| Formula | Symmetry | Theory | Result |
|---|---|---|---|
| Ti6MnSn2 | P-62m | r2SCAN | bulk modulus 112 GPa |
| Pt4CuGa | C2/m | r2SCAN | elastic constant C11 290 GPa; elastic constant C12 194 GPa; elastic constant C13 199 GPa; elastic constant C22 368 GPa; elastic constant C23 143 GPa; elastic constant C33 367 GPa |
| Ti2Nb5Mo4 | C2/m | r2SCAN | modulus of rigidity 34.5 GPa; Young modulus 97.4 GPa; Poisson ratio 0.41; crystallographic density D_x 8.49 g/cm^3; inverse volume compressibility 183 GPa; universal elastic anisotropy (A_U) 12 |
| Sc2SnS | R3m | r2SCAN | average Bader volume of Sc 12.3 Å³; average Bader volume of Sn 34.2 Å³; average Bader volume of S 24.1 Å³ |
| MgHf2Ag | P4mm | r2SCAN | density of states at the Fermi level 0.31 per eV per atom |
| Sr6PdAu3 | P21/m | r2SCAN | Sr 4d partial density of states at the Fermi level per eV per Sr atom 0.69; Pd 4d partial density of states at the Fermi level per eV per Pd atom 0.12; Au 5d partial density of states at the Fermi level per eV per Au atom 0.042 |
| Ho(SO4)(OH) | P21/c | r2SCAN | average electron effective mass 1.70 m_e |
| Li5YO4 | P2/m | r²SCAN shifted to the HSE06 gap | static refractive index n(0) 1.74; ε_inf 3.01; index of refraction at 589 nm 1.76; long-wavelength birefringence 0.021; birefringence Δn at 589 nm 0.022; Abbe's number 49 |
| CsNaPdBi2 | Cmcm | r²SCAN+rVV10 | energy spacing of the two uppermost valence bands 0.00 eV |
| La8CoPt2 | C2/m | r2SCAN | elastic constant C11 43.9 GPa; elastic constant C12 17.1 GPa; elastic constant C13 19.1 GPa; elastic constant C22 70.9 GPa; elastic constant C23 21.8 GPa; elastic constant C33 39.1 GPa |
| Hf5CuSb3 | P63/mcm | r2SCAN | Hf–Cu nearest-neighbor distance 2.66 Å; nearest-neighbour spacing d(Hf–Hf) 2.86 Å; Hf–Sb nearest-neighbor distance 2.92 Å |
| RbWO(P2O7) | P21/c | r²SCAN+U | average QTAIM charge of Rb 0.91 e; average QTAIM charge of W 2.93 e; average QTAIM charge of P 3.89 e; average QTAIM charge of O -1.45 e |
| VFeCo4Ga2 | R-3m | r2SCAN | volume scaling exponent of the magnetic moment 0.80; inverse volume compressibility 195 GPa |
| Fe4Al2C | I41/amd | r2SCAN | per-atom electron population of the occupied Fe(3d) states 6.8; E_F-referenced center of mass of the occupied Fe 3d partial DOS -2.60 eV; per-atom electron population of the occupied Al(3p) states 2.5; E_F-referenced center of mass of the occupied Al 3p partial DOS -4.02 eV; per-atom electron population of the occupied C(2p) states 3.5; E_F-referenced center of mass of the occupied C 2p partial DOS -5.41 eV |
| AgInAs2O7 | C2/c | r2SCAN | valence-band hole effective mass at an angle of 9° to the reciprocal axis a* 7.3 m_e; hole effective mass along [010] 7.9 m_e; hole band mass in a direction inclined at 9° to [001] 25 m_e |
| Y5Sc4Mg | P2/m | r2SCAN | elastic constant C46 0.3 GPa |